First-principles data

bare W(110) surface, reaction MoO2Cl2 → MoO2Cl* + Cl* at a full inhibitor layer of aniline (bound by aniline → C6H6N* + ½ H2; 2.7 per nm²), less one molecule per cell,, surface cell area 1.48 nm², p = 10 Pa; transition-state theory on optB88-vdW//r²SCAN+rVV10 (remark: not checked against measurements; with estimated vibrations); log10 of the rate constant of the reaction from the adsorbed state in s⁻¹ (400 °C): 9.7
amorphous Al2O3 with 7.2 OH per nm², reaction WF6 → WF5* + F* at a full inhibitor layer of (dimethylamino)trimethylsilane (bound by SiMe3(NMe2) + H* → SiC3H9* + C2H7N; 2.7 per nm²), 1.11 nm² cell, gas at 10 Pa; transition-state theory on HSE06-D3(BJ)//r²SCAN+rVV10 (remark: not checked against measurements; one patch of a glass that a learned potential made; the slab has a lower form; with estimated vibrations); log10 of the rate constant of the reaction from the adsorbed state in s⁻¹ (400 °C): 0.3
bare Ru(0001) surface, reaction Ru(tmm)(CO)3 → C7H5O3Ru* + H* (by C-H scission; Ru(tmm)(CO)3 = tricarbonyl(trimethylenemethane)ruthenium) at a full inhibitor layer of benzoic acid (bound by PhCOOH → C7H5O2* + ½ H2; 1.9 per nm²), surface cell area 1.57 nm², p = 10 Pa; transition-state theory on rev-vdW-DF2//r²SCAN+rVV10 (remark: not checked against measurements; the inhibitors move aside, over an unknown barrier; with estimated vibrations); log10 of the rate constant of the reaction from the adsorbed state in s⁻¹ (250 °C): -5.1
amorphous SiO2 surface with an OH density of 4.1 nm⁻², reaction [C6H5O]* + MoO2Cl2 → Cl* + [C6H5O]MoO2Cl at a full inhibitor layer of phenol (bound by phenol + OH* → C6H5O* + H2O; 4.1 per nm²), less one molecule per cell,, surface cell area 1.45 nm², p = 10 Pa; transition-state theory on optB88-vdW//r²SCAN+rVV10 (remark: not checked against measurements; one patch of a glass that a learned potential made; the slab has a lower form; with estimated vibrations); log10 of the rate constant of the reaction from the adsorbed state in s⁻¹ (400 °C): -1.9
Si0.5Ge0.5(100)(2×1) at 1 ML H coverage (one H on each dimer atom), reaction MoO2Cl2 → MoO2Cl* + Cl* (opening one of the surface's Si-Ge bonds), surface cell area 1.22 nm², p = 10 Pa; transition-state theory on HSE06-D3(BJ)//r²SCAN+rVV10 (remark: r2SCAN+rVV10 missed its lab check on sticking probabilities; one random arrangement of the alloy; with estimated vibrations); log10 of the rate constant of the reaction from the adsorbed state in s⁻¹ (250 °C): -3.2
(0001) surface of wurtzite CoO bearing 5.7 bridging OH groups per square nanometre, representing cobalt native oxide, reaction O-H* + Hf(NMe2)4 → O-Hf(NMe2)3* + HNMe2 (Hf(NMe2)4 = tetrakis(dimethylamido)hafnium) at a full inhibitor layer of bis(dimethylamino)dimethylsilane (bound by SiMe2(NMe2)2 + H* → SiC4H12N* + C2H7N; 2.8 per nm²), surface cell area 1.40 nm², p = 10 Pa; transition-state theory on r²SCAN+rVV10 (remark: not checked against measurements; from a constrained structure, not a true saddle; with estimated vibrations); log10 of the rate constant of the reaction from the adsorbed state in s⁻¹ (250 °C): -42.9
aminated m-HfO2(001) slab carrying bridge-bonded NH2 (3.8 nm⁻²) and bridge-bonded OH (3.8 nm⁻²), reaction O-H* + HfCl4 → O-HfCl3* + HCl at a full inhibitor layer of aniline (bound by aniline + NH2* → C6H6N* + NH3; 3.8 per nm²), surface cell area 1.06 nm², p = 10 Pa; transition-state theory on rev-vdW-DF2//r²SCAN+rVV10 (remark: not checked against measurements; from a constrained structure, not a true saddle; the slab has a lower form; the true top may be higher; with estimated vibrations); log10 of the rate constant of the reaction from the adsorbed state in s⁻¹ (250 °C): -7.6
0.50 ML O/Mo(110) in the (2×1) phase (3-fold hollow sites), reaction MoO2Cl2 → MoO2Cl* + Cl* at a full inhibitor layer of aniline (bound by aniline → C6H6N* + ½ H2; 3.9 per nm²), less one molecule per cell,, surface cell area 1.82 nm², p = 10 Pa; transition-state theory on optB88-vdW//r²SCAN+rVV10 (remark: not checked against measurements; a higher saddle may lie on the way; the inhibitors move aside, over an unknown barrier; with estimated vibrations); log10 of the rate constant of the reaction from the adsorbed state in s⁻¹ (400 °C): 1.3
clean NiAl(110), reaction [C6H6N]* + MoO2Cl2 → Cl* + [C6H6N]MoO2Cl at a full inhibitor layer of aniline (bound by aniline → C6H6N* + ½ H2; 4.3 per nm²), surface cell area 0.92 nm², p = 10 Pa; transition-state theory on optB88-vdW//r²SCAN+rVV10 (remark: not checked against measurements; from a constrained structure, not a true saddle; the top may be a constrained point on the way into the layer; with estimated vibrations); log10 of the rate constant of the reaction from the adsorbed state in s⁻¹ (400 °C): 1.0
bare Cu(111) surface, reaction [C4H9S]* + Ru(EtCp)(NC4H4) → EtCp* + [C4H9S]Ru(NC4H4) (Ru(EtCp)(NC4H4) = (ethylcyclopentadienyl)(pyrrolyl)ruthenium) at a full inhibitor layer of butanethiol (bound by BuSH → C4H9S* + ½ H2; 6.1 per nm²), surface cell area 1.48 nm², p = 10 Pa; transition-state theory on rev-vdW-DF2//r²SCAN+rVV10 (remark: not checked against measurements; a structure isn't fully relaxed; a surface atom is drawn up, over an unknown barrier; an inhibitor lifts off the surface, over an unknown barrier; from a constrained structure, not a true saddle; with estimated vibrations); log10 of the rate constant of the reaction from the adsorbed state in s⁻¹ (250 °C): -29.0
silicon (100)-(2×1) surface in which every dimer carries one OH group and one hydrogen atom (OH always on the same side of the row), reaction Si-H* + Ru(dmbd)(CO)3 → Si-Ru(CO)3(dmbd·H)* (Ru(dmbd)(CO)3 = tricarbonyl(2,3-dimethylbutadiene)ruthenium), surface cell area 1.18 nm², p = 10 Pa; transition-state theory on optB88-vdW//r²SCAN+rVV10 (remark: r2SCAN+rVV10 missed its lab check on sticking probabilities; the saddle may be that of another motion; with estimated vibrations); log10 of the rate constant of the reaction from the adsorbed state in s⁻¹ (250 °C): -0.6
bare TiN(100), reaction [C6H6N]* + W(CO)6 → [C6H6N]W(CO)5* + CO at a full inhibitor layer of aniline (bound by aniline → C6H6N* + ½ H2; 4.5 per nm²), 1.78 nm² cell, gas at 10 Pa; transition-state theory on rev-vdW-DF2//r²SCAN+rVV10 (remark: not checked against measurements; from a constrained structure, not a true saddle; its electronic state is in doubt; with estimated vibrations); log10 of the rate constant of the reaction from the adsorbed state in s⁻¹ (250 °C): -43.4
native oxide of tungsten, modeled as amorphous WO3 with 4.1 OH per nm², reaction MoCl5 → MoCl4* + Cl* at a full inhibitor layer of ethanol (bound by EtOH + OH* → C2H5O* + H2O; 3.4 per nm²), less one molecule per cell,, surface cell area 1.46 nm², p = 10 Pa; transition-state theory on rev-vdW-DF2//r²SCAN+rVV10 (remark: not checked against measurements; a lower path may exist; one patch of a glass that a learned potential made; the top may be a constrained point on the way into the layer; with estimated vibrations); log10 of the rate constant of the reaction from the adsorbed state in s⁻¹ (400 °C): 9.9
hydroxylated hexagonal La2O3(0001) (10.0 OH/nm²), reaction HfCl4 → HfCl3* + Cl* at a full inhibitor layer of aniline (bound by aniline + OH* → C6H6N* + H2O; 3.3 per nm²), surface cell area 1.20 nm², p = 10 Pa; transition-state theory on HSE06-D3(BJ)//r²SCAN+rVV10 (remark: not checked against measurements; from a constrained structure, not a true saddle; other bonds change too; the slab has a lower form; the surface has many forms, and lower ones may exist; the top may be a constrained point on the way into the layer; with estimated vibrations); log10 of the rate constant of the reaction from the adsorbed state in s⁻¹ (250 °C): 6.0
bare cubic TaN(100), distorted, reaction HfCl4 → HfCl3* + Cl* at a full inhibitor layer of bis(dimethylamino)dimethylsilane (bound by SiMe2(NMe2)2 → SiC4H12N* + C2H6N*; 1.3 per nm²), 1.54 nm² cell, gas at 10 Pa; transition-state theory on rev-vdW-DF2//r²SCAN+rVV10 (remark: not checked against measurements; its electronic state is in doubt; the ideal slab's distortion is peculiar to this cell; with estimated vibrations); log10 of the rate constant of the reaction from the adsorbed state in s⁻¹ (250 °C): 5.2
hydroxylated monoclinic ZrO2(-111), with 4.5 bridging OH per nm², carrying the product of O-H* + Ru(dmpd)2 → O-Ru(dmpd)* + Hdmpd, reaction Ru(dmpd)* + H2 → RuH* + Hdmpd, surface cell area 1.33 nm², p = 10 Pa; transition-state theory on optB88-vdW//r²SCAN+rVV10 (remark: not checked against measurements; includes a rearrangement of the surface; the precursor's own reaction is doubtful; with estimated vibrations); log10 of the rate constant of the reaction from the adsorbed state in s⁻¹ (250 °C): 7.0
bare Co(0001) surface, reaction HfCl4 → HfCl3* + Cl* at a full inhibitor layer of trimethoxy(propyl)silane (bound by Si(nPr)(OMe)3 → SiC6H15O3* + ½ H2; 1.4 per nm²), less one molecule per cell,, surface cell area 1.47 nm², p = 10 Pa; transition-state theory on rev-vdW-DF2//r²SCAN+rVV10 (remark: not checked against measurements; from a constrained structure, not a true saddle; with estimated vibrations); log10 of the rate constant of the reaction from the adsorbed state in s⁻¹ (250 °C): 11.4
disordered RuO2 layer on Ru(0001), with 3.8 OH per nm² (a model of ruthenium's native oxide), carrying the product of O-H* + Ru(tmm)(CO)3 → O-Ru(CO)3(tmm·H)*, reaction Ru(CO)3(tmm·H)* + H2 → RuH(CO)3(tmm·H)* + H* (with that H on an atom that held the fragment), surface cell area 1.57 nm², p = 10 Pa; transition-state theory on rev-vdW-DF2//r²SCAN+rVV10 (remark: not checked against measurements; its electronic state is in doubt; one patch of a glass that a learned potential made; the reference surface relaxed to a lower form; with estimated vibrations); log10 of the rate constant of the reaction from the adsorbed state in s⁻¹ (250 °C): -1.8
amorphous Ta2O5 surface with an OH density of 4.7 nm⁻², reaction SiMe3(NMe2) → SiMe3* + NMe2* (SiMe3(NMe2) = (dimethylamino)trimethylsilane), surface cell area 1.27 nm², p = 10 Pa; transition-state theory on rev-vdW-DF2//r²SCAN+rVV10 (remark: this method missed its lab check on sticking probabilities; one patch of a glass that a learned potential made; the slab has a lower form; with estimated vibrations); log10 of the rate constant of the reaction from the adsorbed state in s⁻¹ (250 °C): 5.1
amorphous InGaZnO4 surface with an OH density of 6.9 nm⁻², reaction [C6H6N]* + Ru(tmm)(CO)3 → [C6H6N]Ru(tmm)(CO)2* + CO (Ru(tmm)(CO)3 = tricarbonyl(trimethylenemethane)ruthenium) at a full inhibitor layer of aniline (bound by aniline + OH* → C6H6N* + H2O; 4.3 per nm²), less one molecule per cell,, surface cell area 1.16 nm², p = 10 Pa; transition-state theory on HSE06-D3(BJ)//r²SCAN+rVV10 (remark: not checked against measurements; a higher saddle may lie on the way; a spectator ligand has slipped on or left its metal; one patch of a glass that a learned potential made; the slab has a lower form; with estimated vibrations); log10 of the rate constant of the reaction from the adsorbed state in s⁻¹ (250 °C): -19.2
amorphous TiO2 with 4.1 OH per nm², carrying the product of O-H* + Ru(chd)(CO)3 → O-Ru(CO)3(chd·H)*, reaction Ru(CO)3(chd·H)* + H2 → RuH(CO)3(chd·H)* + H* (with that H on an atom that held the fragment), 1.46 nm² cell, gas at 10 Pa; transition-state theory on HSE06-D3(BJ)//r²SCAN+rVV10 (remark: not checked against measurements; one patch of a glass that a learned potential made; the saddle may be that of another motion; with estimated vibrations); log10 of the rate constant of the reaction from the adsorbed state in s⁻¹ (250 °C): -1.1
pristine Ge(100) with tilted dimers in a p(2×2) arrangement, reaction PH2(tBu) → PH2* + tBu* (PH2(tBu) = (tert-butyl)phosphine), surface cell area 1.28 nm², p = 10 Pa; transition-state theory on HSE06-D3(BJ)//r²SCAN+rVV10 (remark: r2SCAN+rVV10 missed its lab check on sticking probabilities; a higher saddle may lie on the way; a lower path may exist; a structure isn't fully relaxed; an approximate top, which may be no true saddle; with estimated vibrations); log10 of the rate constant of the reaction from the adsorbed state in s⁻¹ (250 °C): -8.0
hydroxylated w-ZnO(0001) with 5.6 bridging OH nm⁻², reaction MoO2Cl2 → MoO2Cl* + Cl* at a full inhibitor layer of aniline (bound by aniline + OH* → C6H6N* + H2O; 4.9 per nm²), less one molecule per cell,, surface cell area 1.44 nm², p = 10 Pa; transition-state theory on rev-vdW-DF2//r²SCAN+rVV10 (remark: not checked against measurements; from a constrained structure, not a true saddle; the polar slab has an unscreened field; the top may be a constrained point on the way into the layer; the top of the way in, as none of the reaction's own was located; with estimated vibrations); log10 of the rate constant of the reaction from the adsorbed state in s⁻¹ (400 °C): 9.2
AlN(0001), with NH2 on three in four of the top Al atoms and NH3 on the rest, carrying the product of N-H* + Ru(EtCp)(NC4H4) → N-Ru(EtCp)* + pyrrole, reaction Ru(EtCp)* + H2 → RuH* + EtCpH, surface cell area 1.00 nm², p = 10 Pa; transition-state theory on optB88-vdW//r²SCAN+rVV10 (remark: not checked against measurements; a higher saddle may lie on the way; the polar slab has an unscreened field; the precursor's own reaction is doubtful; with estimated vibrations); log10 of the rate constant of the reaction from the adsorbed state in s⁻¹ (250 °C): -1.3
bare (001) face of TiSi2 in the C54 structure (Strukturbericht notation), reaction [C5H4N]* + HfCl4 → Cl* + [C5H4N]HfCl3* at a full inhibitor layer of pyridine (bound by pyridine → C5H4N* + H*; 3.8 per nm²), less one molecule per cell,, surface cell area 1.57 nm², p = 10 Pa; transition-state theory on rev-vdW-DF2//r²SCAN+rVV10 (remark: not checked against measurements; a lower path may exist; from a constrained structure, not a true saddle; the slab has a lower form; the top may be a constrained point on the way into the layer; with estimated vibrations); log10 of the rate constant of the reaction from the adsorbed state in s⁻¹ (250 °C): -6.0
amorphous MoO3 surface bearing 4.1 OH groups per square nanometer, a model of the native oxide on Mo metal, reaction [C5H4N]H* + Ru(EtCp)2 → [C5H4N]Ru(EtCp)* + EtCpH (Ru(EtCp)2 = bis(ethylcyclopentadienyl)ruthenium) at a full inhibitor layer of pyridine (bound by pyridine → C5H4N* + H*; 2.0 per nm²), less one molecule per cell,, surface cell area 1.46 nm², p = 10 Pa; transition-state theory on rev-vdW-DF2//r²SCAN+rVV10 (remark: not checked against measurements; a structure isn't fully relaxed; from a constrained structure, not a true saddle; one patch of a glass that a learned potential made; with estimated vibrations); log10 of the rate constant of the reaction from the adsorbed state in s⁻¹ (250 °C): -16.1
a-Si3N4 with 4.3 NH2/nm² and 4.3 NH/nm², reaction [C6H5O]* + HfCl4 → Cl* + [C6H5O]HfCl3 at a full inhibitor layer of phenol (bound by phenol → C6H5O* + H*; 1.7 per nm²), less one molecule per cell,, surface cell area 1.16 nm², p = 10 Pa; transition-state theory on rev-vdW-DF2//r²SCAN+rVV10 (remark: not checked against measurements; an unconfirmed saddle; its edge-sharing tetrahedra may be unusually reactive; one patch of a glass that a learned potential made; the slab has a lower form; with estimated vibrations); log10 of the rate constant of the reaction from the adsorbed state in s⁻¹ (250 °C): -8.2
amorphous Si2N2O functionalized with NH2 at 1.7/nm², OH at 3.4/nm² and NH at 3.4/nm², reaction Ru(PhEt)(Et-chd) → Ru(PhEt)* + Et-chd (Ru(PhEt)(Et-chd) = (1-ethyl-1,4-cyclohexadiene)(ethylbenzene)ruthenium), surface cell area 1.18 nm², p = 10 Pa; transition-state theory on HSE06-D3(BJ)//r²SCAN+rVV10 (remark: r2SCAN+rVV10 missed its lab check on sticking probabilities; a lower path may exist; an upper limit; from a constrained structure, not a true saddle; its edge-sharing tetrahedra may be unusually reactive; one patch of a glass that a learned potential made; the slab has a lower form; with estimated vibrations); log10 of the rate constant of the reaction from the adsorbed state in s⁻¹ (250 °C): -11.8